We ran DFT-PBEsol on CNNbV (P3m1) (remark: doubtful: it includes the strain energy of another functional's geometry) and found that its ΔHf is -0.87 eV atom⁻¹.

We ran vdW-DF-C09 on Hf₂S₆Zr (C2/m) and found that its ΔHf is -1.85 eV atom⁻¹.